Compound	Space group	Case	Functional	Total energy in the local density approximation minus that of the lower structure in the attempt's report [meV atom⁻¹]
TiS	P6₃/mmc	compare: structure	LDA against the same structure	45
WTcIr2	Pmm2	compare: structure	LDA against the same structure	23
UO₂(SO₄)	P4₂/m	compare: structure	LDA against the same structure	53
AlAsO4	Cmmm	compare: structure	LDA against the same structure	-101
ThNi2Si2	I4/mmm	compare: structure	LDA against the same structure	23
WB	Pnma	compare: structure	LDA against the same structure	31